Formula & Space group & Case & Functional & Remark & Electron effective mass [electron masses] & lab value \\
\hline
silica & C2/c & uniaxially strained by +1.6% along [001] & PW91 & - & 0.56 & SiO2 (amorphous): electron mass 0.5 m_e (film, tunnelling effective mass, thermally grown thin oxide, Fowler-Nordheim tunnelling) \\
alpha-B2O3 & P3121 & - & PW91 & - & 1.64 & - \\
SnPbHf2O6 & Amm2 & - & GLLB-SC & - & 0.39 & - \\
zinc carbonate & R-3c & at the lattice parameters of CdCO3 & LDA & - & 0.60 & - \\
Hf5SiN8 & R-3m & at 5 GPa & GGA-PBEsol & - & 0.32 & - \\
BaPO2I & Cmcm & - & r2SCAN+D3(BJ) & - & 0.97 & - \\
YAlN2 & R3m & - & GGA-PBEsol & - & 0.25 & - \\
beta-copper(I) tetraiodomercurate(II) & I-42m & (100) biaxial strain, ε∥ = +2.4%, ε⊥ = 0 & LDA & - & 0.17 & - \\
Li4SrSe2I2 & P4/mmm & uniaxially strained by +2% along [110] & GGA-PBEsol & - & 0.56 & - \\
wurtzite GaP & P63mc & -1.5% biaxial strain in the (0001) plane, other dimensions held & TASK & - & 0.33 & GaP (F-43m): electron mass 0.25 m_e (n-type, cyclotron mass, B along [100], pulsed-field cyclotron resonance) \\
zabuyelite (lithium carbonate) & C2/c & ε_biax = -1.5% in the (100) plane & GGA-PBEsol & - & 1.78 & - \\
tetragonal perovskite barium titanate & - & - & GGA-PBE & doubtful & 0.65 & electron mass 6.5 m_e (n-type) \\
ordered ZnSn0.5Ge0.5O3 & R3 & - & GGA-PBE & - & 0.18 & - \\
KAs4O6I & P6/mmm & +0.5% biaxial strain in the (0001) plane & GGA-PBEsol & - & 0.37 & - \\
IGZO & R3m & uniaxially strained by +1.5% along [0001] & GGA-PBEsol & - & 0.18 & unstrained InGaZnO4 (amorphous): electron mass 0.34 m_e \\
ZnSn2O5 & Cmcm & - & LAK & - & 0.25 & - \\
vacancy-ordered double perovskite rubidium hexachlorotellurate & - & ε_biax = -1.2% in the (001) plane & AM05 & - & 0.63 & - \\
BaPSe3 & P2_1/c & uniaxially strained by +1.6% along [001] & GGA-PBE & doubtful & 1.10 & - \\
Ge2HfN4 & Pm & ε_biax = +3% in the (010) plane & GGA-PBE & - & 0.28 & - \\
ordered Mg0.6Zn0.4S & Immm & uniaxially strained by -3% along [010] & GGA-PBEsol & - & 0.30 & - \\
ordered AlSe0.75S0.25 & P3m1 & - & optB86b-vdW & - & 0.69 & - \\
Mg2SnSiN4 & C2 & +3.6% biaxial strain in the (001) plane, other dimensions held & r²SCAN & - & 0.25 & - \\
ordered GeS0.5Se0.5 & P2_1/m & under uniaxial strain of +1.5% in the [010] direction, other dimensions fixed & GLLB-SC & doubtful & 0.29 & - \\
La2SSe2 & P-6m2 & - & GGA-PBEsol & - & 0.91 & - \\